* tungsten(IV) selenide [P63/mmc], (0001) cleavage, 2H polytype: r²SCAN+rVV10 (remark: this method missed its lab check; leaves out plastic flow and lattice trapping) Griffith mode-I fracture toughness 0.135 MPa m^0.5
* hafnium dioxide [P21/c], (001) cleavage, baddeleyite structure, axes a < b < c, β = 100°: DFT-r2SCAN (remark: this method missed its lab check; leaves out plastic flow and lattice trapping) Griffith mode-I fracture toughness (lowest over the crack front's directions) 0.92 MPa m^0.5, Griffith mode-I fracture toughness (highest over the crack front's directions) 0.93 MPa m^0.5
* ruthenium metal [P63/mmc], (0001) cleavage: DFT-r2SCAN (remark: this method missed its lab check; leaves out plastic flow and lattice trapping) Griffith mode-I fracture toughness 1.82 MPa m^0.5
* trisilicon tetranitride [P63/m], (11-20) cleavage, β-Si3N4-type structure: DFT-r2SCAN (remark: this method missed its lab check; leaves out plastic flow and lattice trapping) Griffith mode-I fracture toughness (lowest over the crack front's directions) 1.23 MPa m^0.5, Griffith mode-I fracture toughness (highest over the crack front's directions) 1.26 MPa m^0.5